| formula | symmetry | case | functional | remark | result |
|---|---|---|---|---|---|
| Ga9Pt2Y3 | #71 | r2SCAN structure, axes a < b < c | HSE06 + Boltzmann transport with a constant relaxation time | the same calculation in r2SCAN missed its lab check on Hall coefficients for a constant mean free path; a component's sign depends on the scattering that is assumed; so anisotropic that a polycrystal's value can lie far from the mean | normal Hall coefficient at 295 K (low field along a, negative for n-type conduction) 2.16 ×10⁻¹⁰ m³/C; ordinary Hall effect (OHE) coefficient in a weak b-axis magnetic field at 295 K (negative for electrons) 1.64 ×10⁻¹⁰ m³/C; 295 K low-field ordinary Hall coefficient (B along c, electrons negative, holes positive) 0.249 ×10⁻¹⁰ m³/C; direction-averaged initial slope dρ_H/dB of the ordinary Hall resistivity at 295 K (negative if electron-like) 1.35 ×10⁻¹⁰ m³/C |
| PbPt | #194 | - | r2SCAN + Boltzmann transport with electron-phonon scattering | this method missed its lab check on Hall coefficients for a constant mean free path | normal Hall coefficient at 295 K (low field along a, negative for n-type conduction) -0.361 ×10⁻¹⁰ m³/C; 295 K low-field ordinary Hall coefficient (B along c, electrons negative, holes positive) -0.340 ×10⁻¹⁰ m³/C; direction-averaged initial slope dρ_H/dB of the ordinary Hall resistivity at 295 K (negative if electron-like) -0.354 ×10⁻¹⁰ m³/C; Hall mobility μH limited by electron-phonon scattering (T = 295 K, from orientationally averaged quantities) 2.2 cm2/V·s |
| L21 InTiNi2 | - | r2SCAN structure | LAK + Boltzmann transport with a constant relaxation time | the same calculation in r2SCAN missed its lab check on Hall coefficients for a constant mean free path; the lattice has imaginary phonons at 295 K in one or more functionals; the mean Hall coefficient's sign depends on the scattering that is assumed | ordinary low-field Hall coefficient RH at 295 K (negative for electrons) 0.547 ×10⁻¹⁰ m³/C |
| Ag2La | #74 | r2SCAN structure, axes a < b < c | PBEsol + Boltzmann transport with a constant mean free path | the same calculation in r2SCAN missed its lab check; a component's sign depends on the scattering that is assumed | normal Hall coefficient at 295 K (low field along a, negative for n-type conduction) -3.11 ×10⁻¹⁰ m³/C; ordinary Hall effect (OHE) coefficient in a weak b-axis magnetic field at 295 K (negative for electrons) 0.394 ×10⁻¹⁰ m³/C; 295 K low-field ordinary Hall coefficient (B along c, electrons negative, holes positive) -0.060 ×10⁻¹⁰ m³/C; direction-averaged initial slope dρ_H/dB of the ordinary Hall resistivity at 295 K (negative if electron-like) -0.924 ×10⁻¹⁰ m³/C |
| half-Heusler BiNiZr | - | r2SCAN structure | r2SCAN + Boltzmann transport with a constant mean free path | this method missed its lab check | ordinary low-field Hall coefficient RH at 295 K (negative for electrons) -2.31 ×10⁻¹⁰ m³/C |
| Hf3Ni4Ge4 | Immm | r2SCAN structure, axes a < b < c | PBEsol + Boltzmann transport with a constant relaxation time | the same calculation in r2SCAN missed its lab check on Hall coefficients for a constant mean free path; so anisotropic that a polycrystal's value can lie far from the mean | normal Hall coefficient at 295 K (low field along a, negative for n-type conduction) 41.7 ×10⁻¹⁰ m³/C; ordinary Hall effect (OHE) coefficient in a weak b-axis magnetic field at 295 K (negative for electrons) -0.875 ×10⁻¹⁰ m³/C; 295 K low-field ordinary Hall coefficient (B along c, electrons negative, holes positive) 47.7 ×10⁻¹⁰ m³/C; direction-averaged initial slope dρ_H/dB of the ordinary Hall resistivity at 295 K (negative if electron-like) 29.5 ×10⁻¹⁰ m³/C |
| Re2P | #62 | r2SCAN structure, axes b < a < c | r2SCAN + Boltzmann transport with a constant mean free path | this method missed its lab check | normal Hall coefficient at 295 K (low field along a, negative for n-type conduction) -1.51 ×10⁻¹⁰ m³/C; ordinary Hall effect (OHE) coefficient in a weak b-axis magnetic field at 295 K (negative for electrons) -1.72 ×10⁻¹⁰ m³/C; 295 K low-field ordinary Hall coefficient (B along c, electrons negative, holes positive) 0.688 ×10⁻¹⁰ m³/C; direction-averaged initial slope dρ_H/dB of the ordinary Hall resistivity at 295 K (negative if electron-like) -0.847 ×10⁻¹⁰ m³/C |
| Hf5Si3 | #193 | r2SCAN structure | LAK + Boltzmann transport with a constant relaxation time | the same calculation in r2SCAN missed its lab check on Hall coefficients for a constant mean free path; the mean Hall coefficient's sign depends on the scattering that is assumed | normal Hall coefficient at 295 K (low field along a, negative for n-type conduction) -0.886 ×10⁻¹⁰ m³/C; 295 K low-field ordinary Hall coefficient (B along c, electrons negative, holes positive) 6.21 ×10⁻¹⁰ m³/C; direction-averaged initial slope dρ_H/dB of the ordinary Hall resistivity at 295 K (negative if electron-like) 1.48 ×10⁻¹⁰ m³/C |
| Al3Ni5 | #65 | r2SCAN structure, axes c < a < b | PBEsol + Boltzmann transport with a constant relaxation time | the same calculation in r2SCAN missed its lab check on Hall coefficients for a constant mean free path | normal Hall coefficient at 295 K (low field along a, negative for n-type conduction) -0.621 ×10⁻¹⁰ m³/C; ordinary Hall effect (OHE) coefficient in a weak b-axis magnetic field at 295 K (negative for electrons) -2.80 ×10⁻¹⁰ m³/C; 295 K low-field ordinary Hall coefficient (B along c, electrons negative, holes positive) -0.529 ×10⁻¹⁰ m³/C; direction-averaged initial slope dρ_H/dB of the ordinary Hall resistivity at 295 K (negative if electron-like) -1.32 ×10⁻¹⁰ m³/C |
| Pd4BaB | #62 | r2SCAN structure, axes b < a < c | HSE06 + Boltzmann transport with a constant relaxation time | the same calculation in r2SCAN missed its lab check on Hall coefficients for a constant mean free path; the mean Hall coefficient's sign depends on the scattering that is assumed; so anisotropic that a polycrystal's value can lie far from the mean | normal Hall coefficient at 295 K (low field along a, negative for n-type conduction) 9.79 ×10⁻¹⁰ m³/C; ordinary Hall effect (OHE) coefficient in a weak b-axis magnetic field at 295 K (negative for electrons) -5.01 ×10⁻¹⁰ m³/C; 295 K low-field ordinary Hall coefficient (B along c, electrons negative, holes positive) -8.60 ×10⁻¹⁰ m³/C; direction-averaged initial slope dρ_H/dB of the ordinary Hall resistivity at 295 K (negative if electron-like) -1.27 ×10⁻¹⁰ m³/C |
| NiAsSe | #198 | r2SCAN structure | r2SCAN + Boltzmann transport with a constant relaxation time | this method missed its lab check on Hall coefficients for a constant mean free path; the mean Hall coefficient's sign depends on the scattering that is assumed | ordinary low-field Hall coefficient RH at 295 K (negative for electrons) -2.24 ×10⁻¹⁰ m³/C |
| NiAs-type SnCu | #194 | - | PBEsol + Boltzmann transport with electron-phonon scattering | the same calculation in r2SCAN missed its lab check on Hall coefficients for a constant mean free path | normal Hall coefficient at 295 K (low field along a, negative for n-type conduction) -0.370 ×10⁻¹⁰ m³/C; 295 K low-field ordinary Hall coefficient (B along c, electrons negative, holes positive) -0.866 ×10⁻¹⁰ m³/C; direction-averaged initial slope dρ_H/dB of the ordinary Hall resistivity at 295 K (negative if electron-like) -0.535 ×10⁻¹⁰ m³/C; Hall mobility μH limited by electron-phonon scattering (T = 295 K, from orientationally averaged quantities) 10 cm2/V·s |
| MoZrGe | #62 | r2SCAN structure, axes b < a < c | PBEsol + Boltzmann transport with a constant mean free path | the same calculation in r2SCAN missed its lab check; a component's sign depends on the scattering that is assumed | normal Hall coefficient at 295 K (low field along a, negative for n-type conduction) 0.214 ×10⁻¹⁰ m³/C; ordinary Hall effect (OHE) coefficient in a weak b-axis magnetic field at 295 K (negative for electrons) -3.23 ×10⁻¹⁰ m³/C; 295 K low-field ordinary Hall coefficient (B along c, electrons negative, holes positive) -2.64 ×10⁻¹⁰ m³/C; direction-averaged initial slope dρ_H/dB of the ordinary Hall resistivity at 295 K (negative if electron-like) -1.89 ×10⁻¹⁰ m³/C |
| InAuLa | #189 | r2SCAN structure | HSE06 + Boltzmann transport with a constant mean free path | the same calculation in r2SCAN missed its lab check; so anisotropic that a polycrystal's value can lie far from the mean | normal Hall coefficient at 295 K (low field along a, negative for n-type conduction) 4.08 ×10⁻¹⁰ m³/C; 295 K low-field ordinary Hall coefficient (B along c, electrons negative, holes positive) 14.8 ×10⁻¹⁰ m³/C; direction-averaged initial slope dρ_H/dB of the ordinary Hall resistivity at 295 K (negative if electron-like) 7.63 ×10⁻¹⁰ m³/C |
| β-WB | #63 | r2SCAN structure, axes c < a < b | HSE06 + Boltzmann transport with a constant relaxation time | the same calculation in r2SCAN missed its lab check on Hall coefficients for a constant mean free path | normal Hall coefficient at 295 K (low field along a, negative for n-type conduction) -0.745 ×10⁻¹⁰ m³/C; ordinary Hall effect (OHE) coefficient in a weak b-axis magnetic field at 295 K (negative for electrons) -0.853 ×10⁻¹⁰ m³/C; 295 K low-field ordinary Hall coefficient (B along c, electrons negative, holes positive) -2.07 ×10⁻¹⁰ m³/C; direction-averaged initial slope dρ_H/dB of the ordinary Hall resistivity at 295 K (negative if electron-like) -1.22 ×10⁻¹⁰ m³/C |
| B33 AlZr | - | r2SCAN structure, axes a < c < b | PBEsol + Boltzmann transport with a constant mean free path | the same calculation in r2SCAN missed its lab check; so anisotropic that a polycrystal's value can lie far from the mean | normal Hall coefficient at 295 K (low field along a, negative for n-type conduction) 12.1 ×10⁻¹⁰ m³/C; ordinary Hall effect (OHE) coefficient in a weak b-axis magnetic field at 295 K (negative for electrons) 1.38 ×10⁻¹⁰ m³/C; 295 K low-field ordinary Hall coefficient (B along c, electrons negative, holes positive) 1.37 ×10⁻¹⁰ m³/C; direction-averaged initial slope dρ_H/dB of the ordinary Hall resistivity at 295 K (negative if electron-like) 4.95 ×10⁻¹⁰ m³/C |
| WC-type MoP | - | r2SCAN structure | HSE06 + Boltzmann transport with a constant relaxation time | the same calculation in r2SCAN missed its lab check on Hall coefficients for a constant mean free path; the mean Hall coefficient's sign depends on the scattering that is assumed | normal Hall coefficient at 295 K (low field along a, negative for n-type conduction) 1.07 ×10⁻¹⁰ m³/C; 295 K low-field ordinary Hall coefficient (B along c, electrons negative, holes positive) -3.27 ×10⁻¹⁰ m³/C; direction-averaged initial slope dρ_H/dB of the ordinary Hall resistivity at 295 K (negative if electron-like) -0.377 ×10⁻¹⁰ m³/C |
| AuLaGe | #186 | r2SCAN structure | LAK + Boltzmann transport with a constant relaxation time | the same calculation in r2SCAN missed its lab check on Hall coefficients for a constant mean free path; the mean Hall coefficient's sign depends on the scattering that is assumed; so anisotropic that a polycrystal's value can lie far from the mean | normal Hall coefficient at 295 K (low field along a, negative for n-type conduction) 99.3 ×10⁻¹⁰ m³/C; 295 K low-field ordinary Hall coefficient (B along c, electrons negative, holes positive) 125 ×10⁻¹⁰ m³/C; direction-averaged initial slope dρ_H/dB of the ordinary Hall resistivity at 295 K (negative if electron-like) 108 ×10⁻¹⁰ m³/C |
| AlAu4 | #198 | r2SCAN structure | r2SCAN + Boltzmann transport with a constant relaxation time | this method missed its lab check on Hall coefficients for a constant mean free path; the mean Hall coefficient's sign depends on the scattering that is assumed | ordinary low-field Hall coefficient RH at 295 K (negative for electrons) -3.06 ×10⁻¹⁰ m³/C |
| 1T-TiSe2 | #164 | r2SCAN structure | r2SCAN + Boltzmann transport with a constant mean free path | this method missed its lab check; without dispersion, so weakly bound layers or chains may lie too far apart; it has a gap, or nearly one, in some functional, so may be no metal; the lattice has imaginary phonons at 295 K in one or more functionals; the mean Hall coefficient's sign depends on the scattering that is assumed; so anisotropic that a polycrystal's value can lie far from the mean | normal Hall coefficient at 295 K (low field along a, negative for n-type conduction) -124 ×10⁻¹⁰ m³/C; 295 K low-field ordinary Hall coefficient (B along c, electrons negative, holes positive) 44.8 ×10⁻¹⁰ m³/C; direction-averaged initial slope dρ_H/dB of the ordinary Hall resistivity at 295 K (negative if electron-like) -67.9 ×10⁻¹⁰ m³/C |
| RhLaGe2 | #63 | r2SCAN structure, axes c < a < b | HSE06 + Boltzmann transport with a constant mean free path | the same calculation in r2SCAN missed its lab check; a component's sign depends on the scattering that is assumed; so anisotropic that a polycrystal's value can lie far from the mean | normal Hall coefficient at 295 K (low field along a, negative for n-type conduction) 4.04 ×10⁻¹⁰ m³/C; ordinary Hall effect (OHE) coefficient in a weak b-axis magnetic field at 295 K (negative for electrons) -0.088 ×10⁻¹⁰ m³/C; 295 K low-field ordinary Hall coefficient (B along c, electrons negative, holes positive) 1.69 ×10⁻¹⁰ m³/C; direction-averaged initial slope dρ_H/dB of the ordinary Hall resistivity at 295 K (negative if electron-like) 1.88 ×10⁻¹⁰ m³/C |
| Ru2Mg3 | #213 | r2SCAN structure | r2SCAN + Boltzmann transport with a constant relaxation time | this method missed its lab check on Hall coefficients for a constant mean free path; the mean Hall coefficient's sign depends on the scattering that is assumed | ordinary low-field Hall coefficient RH at 295 K (negative for electrons) -0.542 ×10⁻¹⁰ m³/C |
| Ga4La3Cl | #140 | r2SCAN structure | r2SCAN + Boltzmann transport with a constant mean free path | this method missed its lab check; the mean Hall coefficient's sign depends on the scattering that is assumed; the bands' parts of the mean Hall coefficient nearly cancel, so unequal scattering could change even its sign | normal Hall coefficient at 295 K (low field along a, negative for n-type conduction) -6.85 ×10⁻¹⁰ m³/C; 295 K low-field ordinary Hall coefficient (B along c, electrons negative, holes positive) 6.71 ×10⁻¹⁰ m³/C; direction-averaged initial slope dρ_H/dB of the ordinary Hall resistivity at 295 K (negative if electron-like) -2.33 ×10⁻¹⁰ m³/C |
| Heusler Ni2ZrGa | Fm-3m | r2SCAN structure | LAK + Boltzmann transport with a constant mean free path | the same calculation in r2SCAN missed its lab check; the lattice has imaginary phonons at 295 K in one or more functionals; the mean Hall coefficient's sign depends on the scattering that is assumed | ordinary low-field Hall coefficient RH at 295 K (negative for electrons) -0.201 ×10⁻¹⁰ m³/C |